Simulation summary

Formula; Case; Method; Electron affinity [eV]
vacancy-ordered double perovskite Cs2PbCl6; (110) facet, 7.7 Å film; PBE; 5.68